| Compound | Symmetry | Case | Functional | Result |
|---|---|---|---|---|
| Sc6Al2CO | Fm-3m | Zn substituting for Al, 1 in 8 | PET-OMat-S (machine-learned potential) | substitution energy E_sub 0.41 eV |
| NiMn2Cr | Fm-3m, cubic | (110) surface plane, 4.0 Å film | PET-OMat-S (machine-learned potential) | surface energy σ 2.06 J/m2 |
| Ir3S8 | R-3, rhombohedral | substitutional O impurity at the S site (3-fold site), 1 in 24 | MS-B86bl | average DOS within approximately ±0.4 eV of the Fermi level 0.220 states/eV per atom |
| RuB (ruthenium monoboride) | P63/mmc, hexagonal | (10-10) surface plane, 7.4 Å film | vdW-DF-C09 | E_vac − E_F 5.12 eV |
| TlYbS2 | R-3m | neutral H interstitial, 28-atom cell | HSE06 hybrid DFT | average DOS within approximately ±0.4 eV of the Fermi level 0.262 states/eV per atom |
| ZrW2O8 | - | sheet | DFT (PBEsol) | valence band maximum below the vacuum level 8.95 eV |
| tetragonal cesium strontium chloride | - | (100) surface plane, 7.8 Å film | DFT (PBEsol) | EA 1.87 eV |
| ZnCuSr | P-62m, hexagonal | - | HSE06 hybrid DFT | average DOS within approximately ±0.4 eV of the Fermi level 0.492 states/eV per atom |